Computed values

formula & space group & case & theory & remark & result \\
\hline
W substituting for Mo at the (211) twin boundary in C11b MoSi2 & - & one solute atom per 0.85 nm² & PBEsol & not checked against measurements & solute segregation energy to the energetically preferred site from a substitutional site in bulk MoSi2 (negative if bound) -0.01 eV \\
In-Ga-Zn oxide (amorphous, 1:1:4 metal atomic ratio) & - & Ga atom (bonded to 4 O at 1.83 to 1.88 Å) (the higher in coupling of 2 such), defect-free, quenched sample 5 & HSE06 on r²SCAN geometries & such values missed their lab check; a learned potential made the glass & nuclear quadrupole coupling constant C_Q of ⁷¹Ga 15.8 MHz \\
reaction Al(CH3)2Cl* + ZrBr4* → Al(CH3)2BrCl* + ZrBr3* on D0₂₃-structured ZrAl3(110) with Al termination & - & - & optB88-vdW//rev-vdW-DF2 & this method puts whole depositions too far uphill & reaction energy relative to isolated adsorbed species, without coadsorbate interactions 0.67 eV \\
alpha-Al2O3 & R-3c & Y on Al's site next to interstitial O, charge -1, spin 1/2, about C1 symmetry, nucleus: Al with 6 O at 1.84 to 2.04 Å, 1.9 Å from the atom with the most spin & DD-PBE0 on HSE06 geometries & this charge is never the stable one; the isotropic part lacks core polarization & isotropic hyperfine parameter a for ²⁷Al -12.3 MHz; b(²⁷Al) = (A_∥ − A_iso)/2 0.73 MHz \\